Relaxed structures from a DFT study of interstitial Ni at the As core of the Frank partial of vacancy type in GaAs (F-43m)

They can include metastable forms and reference structures, such as a clean host or a free molecule. Learned potentials proposed many of the starting structures, and made any amorphous part.

The defect in the dipole's cell (As308Ga308Ni), relaxed in r2SCAN:
617
Lattice="21.3215 -21.2769 -1.8854 20.0624 21.2769 1.9412 0 0 16.0337" pbc="T T T"
Ga 10.272 -3.658 -0.067
Ga 14.815 -7.398 0.046
Ga 7.859 -6.644 0.042
As 21.713 -5.31 0.05
As 14.85 -4.966 0.036
Ga 17.197 -4.343 0.043
As 7.903 -4.176 0.029
Ga 3.356 -2.959 0.027
As 24.11 -2.106 0.038
As 17.262 -1.924 0.047
Ga 29.547 -1.69 0.043
Ga 19.573 -1.174 0.044
Ga 26.372 -1.217 0.032
Ga 12.704 -0.838 0.024
As 3.501 -0.474 0.034
As 19.105 -18.346 0.093
Ga 21.492 -17.582 0.094
As 21.564 -15.119 0.086
Ga 23.913 -14.335 0.09
Ga 16.942 -14.106 0.081
As 23.951 -11.871 0.074
As 17 -11.642 0.07
Ga 19.344 -10.953 0.071
Ga 26.262 -11.026 0.077
Ga 12.429 -10.407 0.074
As 26.278 -8.568 0.063
As 19.381 -8.503 0.06
As 12.446 -7.953 0.078
Ga 21.701 -7.755 0.062
Ga 28.512 -7.571 0.062
As 33.074 -7.464 0.077
Ga 35.276 -6.269 0.081
As 28.497 -5.172 0.052
Ga 24.012 -4.539 0.052
Ga 30.556 -3.873 0.061
As 35.282 -3.74 0.07
Ga 37.639 -2.855 0.068
As 37.711 -0.359 0.054
As 12.79 1.444 0.812
As 11.638 4.687 1.686
As 11.327 -4.486 2.044
As 4.507 -3.831 2.032
Ga 6.897 -3.162 2.049
As 20.698 -2.019 2.041
As 27.732 -1.941 2.049
Ga 23.003 -1.246 2.043
Ga 16.099 -1.093 2.029
As 34.068 -0.306 2.048
Ga 4.813 0.32 2.014
Ga 31.878 0.995 2.035
As 22.996 1.181 2.03
As 16.283 1.3 2.026
Ga 25.302 1.959 2.03
Ga 18.544 2.094 2.024
As 4.967 2.82 1.986
As 32.158 3.478 2.023
Ga 7.371 3.609 2.01
Ga 34.542 4.03 2.027
As 25.307 4.365 2.02
As 18.546 4.522 2.014
Ga 27.651 4.93 2.019
Ga 14.031 5.242 1.983
Ga 20.833 5.305 2.015
As 7.338 6.177 1.964
As 34.648 6.516 2.015
As 27.726 7.363 2.007
Ga 9.497 7.491 1.986
As 14.109 7.646 2.041
As 20.853 7.743 2.002
Ga 30.103 7.865 2.009
Ga 23.164 8.482 2.002
Ga 16.346 8.579 2.016
As 9.546 9.981 1.952
As 30.123 10.322 1.999
As 23.186 10.924 1.99
As 16.304 11.021 1.986
Ga 11.684 11.32 1.978
Ga 25.525 11.603 1.992
Ga 18.609 11.864 1.985
As 25.558 14.049 1.979
As 18.636 14.32 1.972
Ga 20.975 15.103 1.975
As 21.046 17.563 1.963
As 22.682 -18.404 2.1
Ga 17.937 -17.495 2.097
As 25.11 -15.139 2.086
As 18.055 -15.016 2.086
Ga 20.413 -14.28 2.091
Ga 27.454 -14.283 2.082
As 20.474 -11.816 2.077
As 27.468 -11.777 2.074
As 13.546 -11.338 2.069
Ga 22.808 -11.043 2.081
Ga 15.899 -10.723 2.071
Ga 29.675 -10.597 2.063
As 22.84 -8.585 2.068
As 15.925 -8.274 2.062
As 29.753 -8.135 2.062
Ga 25.148 -7.758 2.07
As 8.959 -7.567 2.051
Ga 18.272 -7.629 2.062
Ga 11.309 -6.969 2.053
Ga 31.891 -6.774 2.075
As 25.151 -5.307 2.058
As 18.301 -5.193 2.051
Ga 20.613 -4.455 2.052
Ga 27.407 -4.369 2.06
As 31.888 -4.265 2.066
Ga 13.741 -4.151 2.059
Ga 34.057 -2.934 2.065
As 13.73 -1.763 2.064
As 7.177 -0.649 2.054
Ga 38.952 0.452 2.055
As 12.636 1.678 3.299
Ga 14.993 2.085 3.914
As 19.971 20.874 3.949
As 12.45 -7.94 4.034
Ga 3.355 -2.949 4.027
As 17.258 -1.914 4.025
Ga 29.547 -1.692 4.027
Ga 19.569 -1.171 4.032
Ga 12.734 -0.645 4.048
As 3.505 -0.464 3.998
Ga 1.164 0.399 3.995
As 30.54 0.503 4.044
Ga 35.361 0.514 4.044
As 26.403 1.158 4.046
Ga 21.869 2.02 4.033
As 8.595 2.861 4.016
As 35.617 3.045 4.035
Ga 3.752 3.661 3.987
As 28.739 4.121 4.042
Ga 10.771 4.394 4.04
As 15.142 4.488 3.995
As 21.924 4.453 4.023
Ga 31.127 4.481 4.04
Ga 24.228 5.197 4.038
Ga 17.404 5.342 4.001
As 10.652 6.929 4.048
As 31.211 6.939 4.019
Ga 33.574 7.479 4.021
As 24.277 7.626 4.005
As 17.461 7.775 4.016
Ga 12.81 8.201 4.013
Ga 26.615 8.279 3.99
Ga 19.751 8.585 4.013
As 12.865 10.665 3.99
As 26.642 10.712 3.99
As 19.751 11.034 3.992
Ga 29.016 11.25 4
Ga 15.103 11.748 3.988
Ga 22.075 11.799 3.993
As 15.14 14.235 3.974
As 22.121 14.256 3.98
Ga 24.474 14.973 3.985
Ga 17.459 15.121 3.974
As 17.501 17.592 3.96
Ga 19.871 18.397 3.962
As 19.107 -18.346 4.104
Ga 21.493 -17.583 4.107
As 21.576 -15.119 4.095
Ga 23.932 -14.339 4.098
Ga 16.939 -14.112 4.086
As 23.962 -11.874 4.085
As 16.999 -11.647 4.074
Ga 19.343 -10.954 4.079
Ga 26.278 -11.034 4.087
Ga 12.436 -10.394 4.057
As 26.286 -8.574 4.075
As 19.381 -8.504 4.067
Ga 21.702 -7.755 4.069
Ga 28.523 -7.583 4.079
Ga 14.819 -7.392 4.074
As 33.067 -7.444 4.087
Ga 7.866 -6.63 4.058
Ga 35.272 -6.259 4.085
As 21.714 -5.31 4.058
As 28.502 -5.181 4.066
As 14.853 -4.961 4.075
Ga 24.013 -4.54 4.061
Ga 17.198 -4.332 4.052
As 7.918 -4.156 4.059
Ga 30.556 -3.875 4.071
As 35.28 -3.733 4.069
Ga 10.281 -3.607 4.141
Ga 37.638 -2.851 4.075
As 24.109 -2.107 4.053
Ga 26.372 -1.221 4.056
As 37.711 -0.355 4.058
Ga 8.347 0.249 4.122
As 19.573 1.259 4.056
As 10.392 -1.176 4.772
Ga 28.618 1.831 4.8
As 11.412 -4.65 6.049
As 4.486 -3.829 6.035
Ga 6.854 -3.121 6.038
As 20.669 -2.026 6.048
As 13.867 -1.558 6.039
Ga 16.216 -1.037 6.041
As 6.96 -0.57 6.026
Ga 4.682 0.366 6.018
Ga 31.938 0.874 6.045
As 22.951 1.17 6.036
As 16.06 1.363 6.029
Ga 25.228 1.92 6.037
Ga 18.389 2.11 6.031
As 4.941 2.851 6
As 32.156 3.413 6.032
As 11.994 3.559 6.008
Ga 7.348 3.685 6.003
Ga 34.528 4.02 6.038
As 25.347 4.347 6.025
As 18.51 4.534 6.018
Ga 13.905 5.076 6.011
Ga 27.676 5.065 6.024
Ga 20.811 5.294 6.02
As 7.315 6.238 5.99
As 34.646 6.508 6.028
As 14.005 7.517 6
As 27.713 7.462 6.014
Ga 9.439 7.611 5.995
As 20.873 7.736 6.008
Ga 30.108 7.885 6.017
Ga 16.256 8.514 6.002
Ga 23.18 8.487 6.01
As 9.51 10.071 5.98
As 30.132 10.337 6.007
As 23.192 10.928 5.997
As 16.28 10.976 5.99
Ga 11.673 11.346 5.984
Ga 25.536 11.593 6
Ga 18.589 11.842 5.991
As 25.568 14.048 5.991
As 18.628 14.305 5.979
Ga 20.97 15.099 5.98
As 21.045 17.561 5.967
As 22.682 -18.405 6.119
Ga 17.937 -17.493 6.106
As 25.11 -15.139 6.114
As 18.055 -15.014 6.093
Ga 20.413 -14.279 6.094
Ga 27.454 -14.283 6.122
As 20.474 -11.816 6.084
As 27.468 -11.776 6.105
As 13.536 -11.318 6.074
Ga 22.808 -11.042 6.085
Ga 15.898 -10.741 6.077
Ga 29.675 -10.595 6.121
As 22.84 -8.583 6.075
As 15.93 -8.299 6.066
As 29.753 -8.133 6.1
Ga 25.148 -7.757 6.076
As 8.977 -7.57 6.056
Ga 18.27 -7.632 6.068
Ga 11.36 -7.081 6.06
Ga 31.889 -6.769 6.093
As 25.153 -5.306 6.066
As 18.297 -5.198 6.057
Ga 20.608 -4.46 6.059
Ga 27.41 -4.37 6.069
As 31.887 -4.258 6.08
Ga 13.747 -4.003 6.051
Ga 34.072 -2.949 6.076
As 27.752 -1.942 6.059
Ga 22.979 -1.256 6.051
As 34.129 -0.336 6.058
Ga 38.961 0.451 6.064
As 10.391 -1.174 7.301
Ga 28.617 1.834 7.273
Ga 10.28 -3.603 7.949
Ga 8.345 0.251 7.927
As 10.653 6.928 7.946
Ga 7.866 -6.628 8.049
As 14.851 -4.963 8.031
As 7.917 -4.155 8.024
Ga 3.359 -2.948 8.04
Ga 26.371 -1.218 8.046
Ga 12.735 -0.65 8.028
As 3.507 -0.463 8.043
Ga 1.165 0.399 8.032
As 30.536 0.507 8.043
As 26.403 1.161 8.032
As 19.573 1.259 8.01
Ga 21.869 2.02 8.036
As 8.593 2.862 7.996
As 35.619 3.042 8.043
Ga 3.752 3.661 8.008
As 28.739 4.128 8.011
Ga 10.769 4.395 7.971
As 15.14 4.486 8.03
As 21.924 4.453 8.021
Ga 31.128 4.481 8.02
Ga 24.228 5.197 8.008
Ga 17.403 5.341 8.031
As 31.21 6.939 8.02
Ga 33.569 7.493 8.025
As 24.278 7.626 8.018
As 17.461 7.774 7.992
Ga 12.811 8.201 7.983
Ga 26.616 8.278 8.036
Ga 19.751 8.585 7.998
As 12.867 10.665 7.98
As 26.641 10.711 8.014
As 19.751 11.033 7.995
Ga 29.013 11.251 8.01
Ga 15.104 11.752 7.987
Ga 22.076 11.8 7.998
As 15.141 14.24 7.976
As 22.118 14.256 7.986
Ga 24.469 14.974 7.986
Ga 17.461 15.125 7.979
As 17.505 17.598 7.967
Ga 19.878 18.403 7.969
As 19.996 20.881 7.956
As 19.105 -18.346 8.115
Ga 21.492 -17.582 8.12
As 21.564 -15.119 8.104
Ga 23.913 -14.335 8.104
Ga 16.943 -14.108 8.097
As 23.95 -11.871 8.096
As 17.001 -11.645 8.086
Ga 19.345 -10.953 8.085
Ga 26.262 -11.025 8.097
Ga 12.43 -10.402 8.087
As 26.278 -8.567 8.089
As 19.382 -8.503 8.074
As 12.447 -7.947 8.089
Ga 21.702 -7.754 8.077
Ga 28.51 -7.569 8.096
As 33.074 -7.464 8.093
Ga 14.816 -7.395 8.053
Ga 35.276 -6.268 8.096
As 21.713 -5.309 8.065
As 28.496 -5.171 8.083
Ga 24.012 -4.539 8.068
Ga 17.196 -4.334 8.057
Ga 30.556 -3.873 8.088
As 35.282 -3.74 8.086
Ga 37.639 -2.854 8.084
As 24.109 -2.106 8.054
As 17.257 -1.915 8.061
Ga 29.547 -1.689 8.066
Ga 19.568 -1.171 8.059
As 37.711 -0.358 8.071
Ga 35.362 0.512 8.069
Ga 14.995 2.083 8.142
As 12.641 1.673 8.763
Ga 13.742 -4.153 10.044
As 4.507 -3.83 10.043
Ga 6.897 -3.163 10.03
As 13.732 -1.765 10.018
As 7.177 -0.649 9.999
Ga 4.814 0.32 10.025
As 22.996 1.182 10.043
As 16.285 1.3 10.034
Ga 25.302 1.96 10.044
Ga 18.546 2.095 10.039
As 4.966 2.82 10.016
As 32.158 3.477 10.04
Ga 7.369 3.61 9.997
Ga 34.542 4.029 10.043
As 25.307 4.366 10.031
As 18.547 4.523 10.022
Ga 27.651 4.931 10.033
Ga 14.03 5.242 10.039
Ga 20.834 5.307 10.025
As 7.339 6.178 10.017
As 34.649 6.515 10.031
As 27.727 7.364 10.024
Ga 9.498 7.492 10.006
As 14.108 7.646 9.96
As 20.855 7.745 10.014
Ga 30.105 7.865 10.026
Ga 23.166 8.486 10.017
Ga 16.346 8.58 9.987
As 9.546 9.982 10.006
As 30.125 10.321 10.014
As 23.19 10.929 10.005
As 16.306 11.022 9.992
Ga 11.684 11.32 9.987
Ga 25.529 11.611 10.007
Ga 18.611 11.866 9.997
As 25.565 14.06 9.993
As 18.639 14.322 9.985
Ga 20.979 15.108 9.989
As 21.049 17.568 9.977
As 22.69 -18.409 10.126
Ga 17.934 -17.496 10.115
As 25.094 -15.151 10.108
As 18.053 -15.017 10.104
Ga 20.41 -14.279 10.107
Ga 27.427 -14.293 10.1
As 20.469 -11.816 10.094
As 27.455 -11.786 10.105
As 13.546 -11.338 10.081
Ga 22.801 -11.041 10.097
Ga 15.898 -10.723 10.084
Ga 29.661 -10.611 10.095
As 22.835 -8.583 10.085
As 15.925 -8.275 10.071
As 29.754 -8.149 10.098
Ga 25.14 -7.753 10.088
As 8.959 -7.567 10.059
Ga 18.271 -7.629 10.075
Ga 11.309 -6.969 10.063
Ga 31.898 -6.788 10.098
As 25.147 -5.303 10.076
As 18.3 -5.193 10.063
As 11.327 -4.486 10.05
Ga 20.612 -4.455 10.066
Ga 27.401 -4.36 10.081
As 31.891 -4.277 10.088
Ga 34.058 -2.939 10.084
As 20.697 -2.019 10.054
As 27.729 -1.934 10.069
Ga 23.002 -1.245 10.058
Ga 16.1 -1.093 10.054
As 34.068 -0.309 10.065
Ga 38.952 0.451 10.072
Ga 31.879 0.994 10.052
As 11.635 4.685 10.326
As 12.791 1.443 11.246
As 10.955 6.662 11.821
Ga 15.068 2.12 11.947
As 12.449 -7.946 12.045
Ga 3.354 -2.959 12.04
As 17.263 -1.923 12.04
Ga 29.547 -1.692 12.044
Ga 19.575 -1.174 12.048
As 3.5 -0.474 12.006
Ga 1.161 0.396 12.011
Ga 21.877 2.02 12.048
As 8.564 2.59 11.995
Ga 11.049 2.996 11.963
Ga 3.769 3.646 12.021
As 15.184 4.51 12.024
As 21.931 4.454 12.032
Ga 17.449 5.352 12.025
As 31.211 6.938 12.036
Ga 33.574 7.479 12.036
As 24.274 7.627 12.023
As 17.449 7.784 12.014
Ga 12.905 8.215 11.962
Ga 26.613 8.28 12.007
Ga 19.743 8.587 12.02
As 12.883 10.666 11.989
As 26.641 10.713 12.004
As 19.751 11.036 12.005
Ga 29.015 11.25 12.013
Ga 15.119 11.752 12
Ga 22.076 11.8 12.007
As 15.147 14.236 11.986
As 22.122 14.256 11.995
Ga 24.475 14.973 11.999
Ga 17.464 15.123 11.988
As 17.503 17.594 11.975
Ga 19.872 18.398 11.977
As 19.971 20.875 11.963
As 19.105 -18.348 12.121
Ga 21.491 -17.587 12.124
As 21.567 -15.123 12.112
Ga 23.919 -14.34 12.115
Ga 16.937 -14.11 12.103
As 23.95 -11.875 12.102
As 16.995 -11.645 12.091
Ga 19.339 -10.953 12.095
Ga 26.259 -11.028 12.104
Ga 12.435 -10.398 12.07
As 26.277 -8.57 12.092
As 19.377 -8.504 12.082
Ga 21.697 -7.754 12.086
Ga 28.512 -7.576 12.096
As 33.077 -7.474 12.103
Ga 14.818 -7.396 12.083
Ga 7.859 -6.646 12.065
Ga 35.279 -6.269 12.102
As 21.709 -5.309 12.074
As 28.497 -5.176 12.083
As 14.852 -4.965 12.071
Ga 24.007 -4.537 12.078
Ga 17.199 -4.342 12.067
As 7.904 -4.178 12.054
Ga 30.556 -3.876 12.088
As 35.283 -3.741 12.086
Ga 37.64 -2.854 12.091
As 24.106 -2.105 12.069
Ga 26.367 -1.216 12.073
Ga 12.705 -0.837 12.052
As 37.71 -0.358 12.075
Ga 8.238 0.092 12.129
As 30.54 0.503 12.06
Ga 35.36 0.512 12.061
As 26.402 1.162 12.062
As 19.581 1.256 12.068
As 35.615 3.044 12.053
As 28.738 4.121 12.058
Ga 31.126 4.481 12.056
Ga 24.233 5.197 12.051
Ga 10.273 -3.661 12.157
As 10.355 -1.24 12.79
Ga 28.618 1.832 12.817
As 6.899 -0.696 14.043
Ga 4.664 0.337 14.035
As 16.083 1.342 14.046
Ga 18.416 2.106 14.048
As 5.002 2.821 14.018
As 32.154 3.414 14.049
Ga 7.471 3.587 14.02
As 11.836 3.896 14.028
As 25.346 4.348 14.042
As 18.544 4.531 14.034
Ga 13.974 5.11 14.028
Ga 27.675 5.065 14.04
Ga 20.836 5.296 14.036
Ni 10.953 5.993 14.021
As 7.278 6.164 14.005
As 34.644 6.508 14.045
Ga 9.361 7.532 14.007
As 27.711 7.462 14.03
As 14.028 7.556 14.017
As 20.858 7.737 14.024
Ga 30.106 7.885 14.033
Ga 16.275 8.529 14.019
Ga 23.169 8.484 14.026
As 9.532 9.988 13.993
As 30.13 10.338 14.022
As 23.187 10.924 14.014
As 16.293 10.987 14.006
Ga 11.704 11.306 14
Ga 25.531 11.585 14.015
Ga 18.597 11.849 14.007
As 25.561 14.037 14.005
As 18.63 14.309 13.995
Ga 20.971 15.098 13.995
As 21.044 17.559 13.982
As 22.691 -18.41 14.127
Ga 17.934 -17.493 14.122
As 25.095 -15.152 14.125
As 18.052 -15.014 14.11
Ga 20.409 -14.278 14.112
Ga 27.428 -14.293 14.137
As 20.47 -11.815 14.101
As 27.456 -11.787 14.107
As 13.534 -11.318 14.091
Ga 22.801 -11.04 14.103
Ga 15.896 -10.737 14.095
Ga 29.663 -10.614 14.12
As 22.835 -8.582 14.091
As 15.926 -8.295 14.084
As 29.756 -8.151 14.095
Ga 25.141 -7.753 14.093
As 8.969 -7.576 14.073
Ga 18.269 -7.636 14.086
Ga 11.357 -7.11 14.077
Ga 31.897 -6.784 14.103
As 25.149 -5.303 14.082
As 18.296 -5.202 14.075
As 11.413 -4.686 14.066
Ga 20.607 -4.462 14.078
Ga 27.404 -4.361 14.083
As 31.891 -4.27 14.092
Ga 13.755 -4.057 14.068
As 4.458 -3.866 14.052
Ga 6.826 -3.209 14.055
Ga 34.073 -2.955 14.092
As 20.671 -2.028 14.066
As 27.748 -1.936 14.072
As 13.876 -1.618 14.057
Ga 22.98 -1.255 14.069
Ga 16.224 -1.062 14.059
As 34.128 -0.339 14.074
Ga 38.96 0.448 14.081
Ga 31.938 0.874 14.061
As 22.953 1.171 14.054
Ga 25.229 1.921 14.055
Ga 34.526 4.02 14.055
As 10.353 -1.238 15.317
Ga 28.617 1.834 15.29
Ga 8.236 0.094 15.956
As 19.58 1.256 16.033
Ga 3.769 3.646 16.01
As 28.738 4.128 16.028
As 15.184 4.507 16.035
As 21.93 4.453 16.045
Ga 31.126 4.482 16.037
Ga 24.232 5.196 16.03
Ga 17.448 5.349 16.041
As 31.209 6.94 16.036
Ga 33.569 7.494 16.042
As 24.272 7.625 16.034
As 17.447 7.78 16.028
Ga 19.74 8.582 16.025
As 12.884 10.665 16.014
As 26.637 10.707 16.031
As 19.745 11.029 16.015
Ga 29.008 11.246 16.027
Ga 15.119 11.755 16.007
Ga 22.069 11.788 16.017
As 15.146 14.241 15.996
As 22.104 14.241 16.004
Ga 24.452 14.946 16.004
Ga 17.465 15.126 15.997
As 17.506 17.597 15.984
Ga 19.879 18.4 15.986
As 19.995 20.877 15.973
Ga 1.162 0.395 16.05
As 30.536 0.507 16.06
Ga 35.361 0.511 16.085
As 26.404 1.162 16.051
Ga 21.875 2.02 16.055
Ga 15.066 2.118 16.141
As 8.566 2.591 16.053
Ga 11.053 2.99 16.094
As 35.616 3.042 16.059
Ga 12.906 8.214 16.07
Ga 26.611 8.274 16.052
As 10.956 6.66 16.215
